Computed values

[GGA-PBE] spinel MgGa2O4 [Fd-3m]: effective mass of electrons = 0.27 m0